| crystal | symmetry | case | theory | remark | result |
|---|---|---|---|---|---|
| TaW3Mo4 intermetallic | #47 | - | DFT (PBEsol) | - | ΔH_f -0.08 eV per atom |
| Pt5Au intermetallic | #65 | - | DFT (PBEsol) | - | minimum optical phonon frequency ω_min at the Γ point (imaginary modes negative) 96.39 cm⁻¹ |
| titanium niobium tungsten nitride Ti2NbWN2 | #99 | - | hybrid DFT (HSE06) | - | V/N 12.2 Å³ per atom |
| L12 AgPd3 | - | ε_biax = -0.75% in the (001) plane | MACE-MPA-0 (machine-learned potential) | - | V/N 15.9 Å³ per atom |
| magnesium tin telluride MgSnTe2 | #166 | - | BLYP | - | near-Fermi-level density of states (DOS, window half-width ≈ 0.2 eV) 0.020 states/eV per atom |
| AlGa5N4P2 | #156 | - | DFT (r2SCAN) | without LO-TO splitting | top zone-centre optical mode 662 cm⁻¹ |
| mercury zinc sulfide Hg3Zn2S5 | #44 | - | PET-MAD-S 1.6 (machine-learned potential) | - | minimum optical phonon frequency ω_min at the Γ point (imaginary modes negative) 20.28 cm⁻¹; average κ_L at 300 K 0.673 W/mK; Tr(κ_L)/3 at 300 K with zero isotopic mass variance 0.680 W/mK |
| Te2P2S | R-3m | on the lattice of Te2As2S | HSE06+D3 | - | theoretical E_g 0.56 eV |